Simulation summary

According to DFT (r2SCAN), Pb on Sc's site in ScAl7N8 (Cm) (an ordered alloy) has a nearest-neighbor Pb-N distance (charge state +1) of 2.10 Å, a lead displacement from the lattice site in the +1 charge state of 0.05 Å, a nearest-neighbor Pb-N distance (charge state 0) of 2.18 Å, a lead displacement from the lattice site in the 0 charge state of 0.10 Å, a nearest-neighbor Pb-N distance (charge state -1) of 2.22 Å and a lead displacement from the lattice site in the -1 charge state of 0.19 Å.